Formula	System	Theory	Remark	Result
the reaction Ir(C2H4)2(acac)* → Ir(C2H4)2* + acac* on Ir(100)	acac: acetylacetonate	harmonic transition-state theory on rev-vdW-DF2	this method missed its lab check on barriers; it probably has a faster way to split; DFT didn't follow the whole path	log10 k_fwd (s⁻¹) at 200 °C 10.8; log10 k_fwd (s⁻¹) at 300 °C 11.3; log10 k_fwd (s⁻¹) at 400 °C 11.6; log10 of the reactive uptake coefficient per gas-surface collision at T = 300 °C 0.0
reaction Ru(PhEt)* → Ru(cyclo[C(CH2CH2)CHCHCHCHCH])* + H* on Ru(10-15) precovered with 13.3 O per nm²	1.35 nm² cell, PhEt: ethylbenzene	harmonic transition-state theory on RPBE//rev-vdW-DF2	the surface itself rearranges; the search may have missed a lower arrangement of the layer	log10 k_fwd (s⁻¹) at 200 °C -14.7; log10 k_fwd (s⁻¹) at 300 °C -10.1; log10 k_fwd (s⁻¹) at 400 °C -6.9
monoclinic ZrO2(-111) hydroxylated to 4.5 bridged OH groups/nm²	Mg atom (bonded to 5 C, and to 2 O of the surface) of intact adsorbed MgCp2, coverage 0.75 per nm²	r2SCAN+rVV10	partly dissociated, with a bond stretched by over 18%; a bond of the surface opens	shortest Mg–C bond length 2.32 Å; largest bond length d(Mg–C) 2.54 Å; shortest Mg–O bond length to the surface 2.00 Å; length of the longest bond from magnesium to surface oxygen 2.10 Å; height relative to the topmost heavy atom of the surface before adsorption 1.2 Å
amorphous SiO2 surface with 4.1 OH groups per nm²	band of the Si-O stretch of OH bonded to Si (3 modes per cell) at the reacting site before the step O-H* + SiMe3Cl → O-SiMe3* + HCl, 1.5 nm² cell	r2SCAN+rVV10	not checked against measurements; one small patch, and a learned potential made the glass	IR intensity per cell with the field normal to the surface 240 km/mol